Calculated properties

Task: estimate the HSE06+SOC result for CuInZrSe2S (#63).
Answer: undoped Seebeck coefficient with scattering by density of states (600 K) 525 μV/K and undoped Seebeck coefficient with scattering by density of states (900 K) 336 μV/K

Task: estimate the r2SCAN+SOC result for elemental phosphorus (#164) (remark: The undoped crystal's own electrons and holes change the coefficient by 10 μV/K or more up to 10¹⁹ per cm³ at 600 K and up to 10²⁰ at 900 K, and the second set's often at heavier doping and lower temperature too. Those values, of which some even have their sign reversed, hang on the gap, and on giving electrons and holes the same relaxation time. r2SCAN usually makes a gap too narrow. HSE06 gives these bands a gap of 0.81 eV).
Answer: undoped Seebeck coefficient with scattering by density of states (300 K) -392 μV/K, undoped Seebeck coefficient with scattering by density of states (600 K) -154 μV/K and undoped Seebeck coefficient with scattering by density of states (900 K) -71 μV/K

Q: What does HSE06+SOC give for LuAl3C3 (#194)?
A: The undoped Seebeck coefficient with scattering by density of states (600 K) is 153 μV/K and the undoped Seebeck coefficient with scattering by density of states (900 K) is 71 μV/K.

Q: What does HSE06+SOC give for Ca2Bi2O2S3 (#12)?
A: The undoped Seebeck coefficient with scattering by density of states (900 K) is 415 μV/K.